Simulation summary

Calculations on Sb substituting for Co in Co2HfSi2 in I4/mmm (1 in 10) with PBEsol yield a substitution energy of 4.36 eV.

Calculations on CsS3 (010) in P-1 (9.1 Å slab) with HSE06 yield a theoretical band gap of 2.79 eV.

Calculations on a neutral Pd monovacancy (V_Pd) in Ba2PtPdGa6 in R-3m (40-atom host supercell) with PBEsol yield a density of states within about 0.4 eV of the Fermi energy of 0.349 states/eV per atom.

Calculations on a neutral Au vacancy in AuCu5 in Cmmm (36-atom cell) with r2SCAN yield a density of states within about 0.4 eV of the Fermi energy of 0.295 states/eV per atom.

Calculations on Sr2UNiO6 in Fm-3m with PBEsol+U yield a polycrystalline shear modulus in the Voigt-Reuss-Hill approximation of 49.69 GPa, an isotropic Young's modulus in the Voigt–Reuss–Hill (VRH) scheme of 133.1 GPa, a second-order elastic constant C11 of 223.1 GPa, a second-order elastic constant C12 of 95.06 GPa, a second-order elastic constant C44 of 41.91 GPa and a frequency of the highest optical mode at Γ in the computed cell of 727.0 cm⁻¹.

With r2SCAN, we obtain for TiNbPd2Si2 in Pmn21 (remark: doubtful: the average over energy may be far from the value at the Fermi level itself, and can even change the other way) a density of states within about 0.4 eV of the Fermi energy of 0.533 states/eV per atom.

Calculations on HgGeSe (100) in P21/m (7.9 Å slab) with PBEsol yield a mean NN distance of 2.694 angstrom, a slab thickness between the outermost nuclei of 6.602 angstrom and a minimum nearest-neighbour distance of 2.586 angstrom.

With rVV10, we obtain for Mo2VSe6 in Cm an avg. interlayer spacing of 6.391 angstrom.